formula; space group; case; theory; remark; result
BaTi3Nb4O17; #63; -; r²SCANh; -; "clamped-ion dielectric permittivity ε(∞) 5.07; frequency of the lowest Γ-point optical mode 10 1/cm; highest zone-centre phonon wavenumber with the longitudinal-optical (LO) correction 931 1/cm"
ErNi3Al9; R32; -; r²SCAN; 4f levels left out; calculated energy gap 0.00 eV
CuNi3O6; #2; -; r²SCANh; -; calculated energy gap 0.36 eV
TiMoB(010); #63; -; r²SCAN; -; surface formation energy 2.75 J m-2
Ni2Bi3; #167; -; r²SCAN+rVV10; -; "ratio of the second-largest to the largest principal plasma energy 0.97; planar-surface αs 31 %; visible light transmittance of a film 10 nm thick 19 %; −ε1/ε2 at 633 nm 0.38; reflectance (633 nm) 64 %; variation of reflectance R with polarisation at 633 nm 7 points"
Fe7Ni; #229; -; PBEsol; -; "average phonon-limited current spin polarization 82 %; max. current spin polarization P_max over all directions (e–ph scattering only) 82 %; magnitude of the mean phonon-limited current spin polarization 82 %; phonon-limited electrical resistivity at 300 K in the lowest-resistivity direction 8.55 μΩ-cm"
B2 CsBr(321); -; -; r²SCAN; -; surface formation energy 0.17 J m-2
Sc4In2O9; #165; -; r²SCANh; -; εs 15.5
SmCdGa; P-62m; (21-31) surface; r²SCAN; -; surface formation energy 1.22 J m-2
NaErTi2O6; #31; -; r²SCAN+rVV10; -; volume 10.8 Å³/atom
Ba3CeTe7; Imm2; -; r²SCAN+rVV10; -; incompressibility 33 GPa
chalcopyrite BeGeAs2; -; temperature: 300; HSE06; -; BTE-predicted c-direction phonon thermal conductivity κph at 300 K in HSE06 49.99 W/(m·K)
Cu2SiS3; #36; -; strained cells' stresses (r²SCAN+rVV10); -; longitudinal elastic stiffness given to AMSET 145 GPa
CaNi4In6; #187; -; r²SCAN; -; volume 18.6 Å³/atom
ZnCoF6; R-3; -; r²SCAN; -; incompressibility 30 GPa
CaRh; #63; -; r²SCAN; -; volume 24.0 Å³/atom
Hg2BeTe3; #9; -; strained cells' stresses (r²SCAN+rVV10); -; longitudinal elastic stiffness given to AMSET 75 GPa
Fe3GaSi2; P6/mmm; wavelength: 413, thickness: 10; r²SCAN; -; "plasma energy (minimum over polarisation directions) 2.11 eV; ratio of the second-largest to the largest principal plasma energy 0.63; reflectance (413 nm) 43 %; −ε1/ε2 at 413 nm 0.00; lightness in CIE L*a*b* colour space 79; red–green coordinate a* -2"
Ni3MnO6; #65; -; r²SCAN+U; -; volume 9.5 Å³/atom
Pd4Au3Ga; #139; -; Meep, on r²SCAN; -; "extinction ratio of the wire grid at 365 nm 21.2 dB; TM transmittance of the wire-grid polarizer at 365 nm 64 %"
In3CrO6; #206; gap: own, wavelength: 589, thickness: 500; r²SCAN+U; -; "calculated energy of the absorption threshold above the fundamental gap 1.00 eV; calculated Kane energy EP of the lowest direct interband transition 0.00 eV; RI at 589 nm 2.23; optical anisotropy Δn (589 nm) 0.000"
In3Se2S2; #166; -; r²SCAN; -; "crystal density 5.48 g/cm^3; signed distance to the hull of all other phases (positive above) 64 meV atom⁻¹; energy of cohesion 3.25 eV per atom; total DOS at the Fermi energy 0.14 per eV per atom"
MoNi3; Pmmn; -; phonons alone in r²SCAN, at 300 K; -; "electron λ_mfp (300 K, r2SCAN, any SOC correction applied) 5.5 nm; phonon-limited electrical resistivity at 300 K 21.53 μΩ-cm"
Fe(SeO3)F; #14; -; r²SCAN+U; -; "average sound velocity vm 3.17 km/s; fastest elastic wave speed in any crystal direction 6.99 km/s; slowest speed of sound in any crystal direction 2.34 km/s; Zac (polycrystalline) 22.7 MRayl; minimum lattice thermal conductivity at 300 K (Cahill model) 0.99 W/(m·K)"
YZnPO; #166; -; HSE06; -; "lattice contribution to the a-axis thermal conductivity at 300 K (HSE06 + BTE) 8.72 W/(m·K); phononic thermal conductivity κph parallel to the crystallographic b axis at 300 K from the BTE at the HSE06 level 8.72 W/(m·K); BTE-predicted c-direction phonon thermal conductivity κph at 300 K in HSE06 6.07 W/(m·K); phonon mean-free-path at a normalised accumulated thermal conductivity of 0.5 at 300 K (Peierls–Boltzmann equation, HSE06) 58.9 nm; HSE06-BTE average κ_lat at 300 K with no isotope scattering 7.97 W/(m·K); fractional four-phonon scattering rate Γ4/Γ_tot of heat-carrying phonons at 300 K from the HSE06 Boltzmann transport equation (BTE) 6.1 %"
α-cristobalite SiO2; #92; -; r²SCAN+rVV10; -; net magnetization 0.00 μB/atom
LiAg6F12; #2; -; r²SCAN; -; "elastic shear modulus 15 GPa; Young's modulus 40 GPa"
Nd3TlC; Pm-3m; -; r²SCAN; -; incompressibility 67 GPa
Cr2F5; #15; -; r²SCAN+U; -; "phonon mean free path at 50% cumulative lattice thermal conductivity at 300 K (BTE, r2SCAN+U) 5.0 nm; Γ_4ph/Γ_total of heat-carrying phonons at 300 K (r2SCAN+U, BTE) 19.1 %"
CoAs2; P21/c; (010) surface, no spin; r²SCAN; -; surface formation energy 1.36 J m-2
zinc-blende AlAs; F-43m; -; r²SCAN; -; "r2SCAN λep at a hole doping of 0.1 h⁺/atom 0.41; ω_log (r2SCAN, 0.1 holes/atom) 17.6 meV; r2SCAN superconducting transition temperature from anisotropic theory with 0.1 holes per atom 0.7 K; SC transition temperature (r2SCAN, hole-doped, 0.1 h⁺/atom) 0.7 K"
CaSiTeO6; P312; -; HSE06; -; net magnetization 0.00 μB/atom